[PET-OMAD-S+D3(BJ) (machine-learned potential)] ilmenite SnMgO3, (0001) slab, 4.7 Å film: surface energy = 1.30 J/m2